Simulation summary

Within DFT-r2SCAN, a Zr substitutional on Ti (Zr_Ti) (site 2 of 2) in Ti₃NbGe₈ (titanium niobium germanide) in #21 (1 in every 6 substituted) is found to have an a-axis length of 8.679 Å, a b lattice parameter of 8.843 Å, a lattice parameter c of 5.061 Å, an average of the 10 shortest interatomic distances from the doping site of 2.849 Å and a ΔV/V (per-atom volumes) of 1.842 %.

An Al substitutional on Ga (Al_Ga) in intermetallic Mg₂RhGa in #194 (1 in every 8 substituted) was studied in DFT-r2SCAN, where its a-axis length equals 4.311 Å, its lattice parameter c equals 8.694 Å, its average of the 3 shortest interatomic distances from the doping site equals 2.476 Å and its ΔV/V (per-atom volumes) equals 0.032 %.

A S substitutional on P (S_P) (site 1 of 2) in AlB₃P₂As₂ in #156 (1 in every 8 substituted) was studied in DFT-r2SCAN, where its a-axis length equals 3.425 Å, its lattice parameter c equals 11.60 Å, its average of the 4 shortest interatomic distances from the doping site equals 2.141 Å and its ΔV/V (per-atom volumes) equals 0.724 %.

Within DFT-r2SCAN, BaMnGa3 in P4/mmm (remark: doubtful: the k-mesh, or the interpolation on it, may be too coarse) is found to have an a-axis length of 4.831 Å and a lattice parameter c of 4.820 Å.

S substituting for Se (site 5 of 5) in Hf2ZrSn2Se10 in P-3m1 (1 in 30) was studied in r2SCAN+D3(BJ), where its a-axis length equals 3.782 Å, its lattice parameter c equals 31.05 Å, its average of the 3 shortest interatomic distances from the doping site equals 2.550 Å and its ΔV/V (per-atom volumes) equals -0.340 %.

A Ti substitutional on Nb (Ti_Nb) (site 2 of 2) in Nb₂C (niobium hemicarbide) in #62 (1 in every 16 substituted) was studied in DFT-r2SCAN, where its a-axis length equals 10.91 Å, its b lattice parameter equals 3.104 Å, its lattice parameter c equals 4.965 Å, its average of the 3 shortest interatomic distances from the doping site equals 2.169 Å and its ΔV/V (per-atom volumes) equals -0.418 %.

Within DFT-r2SCAN, intermetallic Pt₆NbAl₈ in #162 (distant dopant pair) is found to have an a-axis length of 7.418 Å, a lattice parameter c of 10.35 Å and a d_min(Nb–Nb) of 5.175 Å.

An In substitutional on Sc (In_Sc) in scheelite scandium orthovanadate (1 in every 4 substituted) was studied in DFT-HSE06, where its a-axis length equals 4.847 Å, its lattice parameter c equals 10.75 Å, its average of the 8 shortest interatomic distances from the doping site equals 2.271 Å and its ΔV/V (per-atom volumes) equals 1.341 %.